First-principles data

Br substituting for O (6-fold site) in BaZrO3 in I4/mcm (1 in 24) was studied in DFT-HSE06 (remark: doubtful: it includes the strain energy of another functional's geometry), where its substitution energy equals 6.20 eV. Within vdW-DF2, germanium replacing niobium ($\mathrm{Ge_{Nb}}$) in NbTe$_4$ in C2/c, no. 15 (1 in 6) (remark: doubtful) is found to have a substitution energy of 2.00 eV. Within LAK, molybdenum replacing hafnium ($\mathrm{Mo_{Hf}}$) in Hf$_2$S in P6$_3$/mmc, no. 194 (1 in 16) (remark: doubtful: it includes the strain energy of another functional's geometry) is found to have a substitution energy of 2.15 eV. In substituting for Si in LaCu2GeSi in I4mm (1 in 5) was studied in optPBE-vdW (remark: doubtful: it includes the strain energy of another functional's geometry), where its substitution energy equals 0.76 eV. Within DFT-HSE06, gallium replacing cadmium ($\mathrm{Ga_{Cd}}$) in chalcopyrite SnCdP$_2$ in I-42d, no. 122 (1 in 8) is found to have a substitution energy of 0.60 eV. Phosphorus replacing sulfur ($\mathrm{P_{S}}$) in GaCuMg$_2$S$_4$ in I-42m, no. 121 (1 in 16) was studied in SevenNet-0 (machine-learned potential), where its substitution energy equals 1.87 eV. Indium replacing silicon ($\mathrm{In_{Si}}$) (8-fold site) in AlPt$_4$Sc$_2$Si$_3$ in P-4m2, no. 115 (1 in 12) was studied in DFT-PBEsol, where its substitution energy equals 1.07 eV. Arsenic replacing selenium ($\mathrm{As_{Se}}$) (next to 3 Pt) in PtHfS$_2$Se$_2$ in P3m1, no. 156 (1 in 8) was studied in DFT (LDA) (remark: doubtful: it includes the strain energy of another functional's geometry), where its substitution energy equals 0.91 eV. Within DFT-HSE06, Bi substituting for Te in K3TaSeTe3 in R3m (1 in 12) is found to have a substitution energy of 2.46 eV. Within DFT-r2SCAN, zinc replacing mercury ($\mathrm{Zn_{Hg}}$) in HgCd$_5$SeTe$_5$ in P3m1, no. 156 (1 in 4) is found to have a substitution energy of -0.71 eV. Within DFT-PBEsol, tantalum replacing hafnium ($\mathrm{Ta_{Hf}}$) in IrHfCa in P4/nmm, no. 129 (1 in 8) is found to have a substitution energy of 0.62 eV. Si substituting for Sn (next to 1 Bi and 5 Sb) in Sn5BiSb4 in Fmmm (1 in 15) was studied in DFT (LDA) (remark: doubtful: it includes the strain energy of another functional's geometry), where its substitution energy equals 0.78 eV.